DFT results

| Formula | Space group | Method | Result |
|---|---|---|---|
| PmAlH<sub>6</sub> | #166 | r2SCAN | effective mass of holes in the a–b plane 0.85 m_0; hole mass parallel to the c-axis 0.96 m_0 |
| KLi<sub>2</sub>BO<sub>3</sub> | #62 | r2SCAN | effective mass of holes in the b direction 3.4 m_0 |
| CaBi<sub>15</sub>Ti<sub>12</sub>O<sub>48</sub> | #1 | r2SCAN | hole mass m<sub>h</sub> at 2° off the b-axis 1.6 m_0; hole effective mass m<sub>h</sub>* at 2° from [100] 5.1 m_0 |
| TiVO4 | Cmmm | r2SCAN+U | hole mass parallel to the c-axis 1.3 m_0; effective mass of holes in the b direction 3.6 m_0 |